Computed values

Task: estimate the r²SCAN result for a Si3≡Si• dangling bond near the SiO2/Si(001) interface (0.7 Å into the Si from interface 2, total charge +1, reaction: Si-H + H in a bond of the channel → bare Si + H2) (remark: one path at one site in one model; the reactants have a lower arrangement; the same calculation in HSE06 missed its lab check).
Answer: initial state (IS) energy with the noninteracting neutral dangling bond, H2 gas molecule and Si valence-band-edge hole as the reference 0.04 eV

Task: estimate the r²SCAN result for a Si dangling bond (backed by two Si and one O) near the interface of HfO2 on Si(001) (0.4 Å into the Si from interface 1, the upper (001) face of Si against HfO2, total charge +1, reaction: Si-H + H on an anion → bare Si + H2) (remark: one path at one site in one model; the same calculation in HSE06 missed its lab check).
Answer: initial state (IS) energy with the noninteracting neutral dangling bond, H2 gas molecule and Si valence-band-edge hole as the reference -2.14 eV

Q: What does HISS give for a Si dangling bond (backed by three Si, a centre of the Pb family) near the interface of Si4O5N2 on Si(001) (0.9 Å into the Si from interface 1, total charge +1, reaction: among the atoms of Si-H + H in a bond of the channel, a step that breaks Si-H and Si-H and forms Si-Si and H-H) (remark: one path at one site in one model; the H2 is bound to the site; the same calculation in HSE06 missed its lab check)?
A: The initial state (IS) energy with the noninteracting neutral dangling bond, H2 gas molecule and Si valence-band-edge hole as the reference is -0.85 eV.

Q: What does r²SCAN give for a Si3≡Si• dangling bond near the Al2O3/Si(001) interface (0.5 Å into the Si from interface 2, the lower (001) face of Si against Al2O3, total charge +1, reaction: Si-H + H on an anion → bare Si + H2) (remark: one path at one site in one model; the same calculation in HSE06 missed its lab check)?
A: The initial state (IS) energy with the noninteracting neutral dangling bond, H2 gas molecule and Si valence-band-edge hole as the reference is -1.45 eV, the E(TS) w.r.t. isolated neutral DB + gas-phase H2 + hole at E_VBM(Si) is 0.38 eV and the product-state energy referenced to the neutral dangling bond alone, gaseous H2 and a hole at the valence band edge of Si is 0.16 eV.